| Crystal | Functional | Remark | Atomic exchange rate per path, adatom with surface atom, at 25 °C [s⁻¹] | Atomic exchange rate per path, adatom with surface atom, at 100 °C [s⁻¹] | Atomic exchange rate per path, adatom with surface atom, at 250 °C [s⁻¹] | Atomic exchange rate per path, adatom with surface atom, at 400 °C [s⁻¹] |
|---|---|---|---|---|---|---|
| a single Ru adatom on Ta(110) with Al in a quarter of its top layer | transition-state theory on PBEsol with r2SCAN+rVV10's prefactor | not checked against measurements; the added element's arrangement is assumed; the prefactor is assumed, and may be tenfold off | 1.3e-08 | 0.00016 | 7.7 | 3000 |
| isolated Ru adatom on a pseudomorphic Pd monolayer on Cu(100) | transition-state theory on RPBE with r2SCAN+rVV10's prefactor | not checked against measurements; the adatom is metastable, as it's lower once it enters or rearranges the surface; the adatom is partly embedded, or the surface buckles under it; probably depends on the cell's size; the added element's arrangement is assumed; the prefactor is assumed, and may be tenfold off | 0.84 | 290 | 230000 | 9e+06 |